First-principles data

DFT (LDA) run on V5BGe3 (P6_3/mcm, #193) finished: density of states within about 0.4 eV of the Fermi level = 0.760 states/eV per atom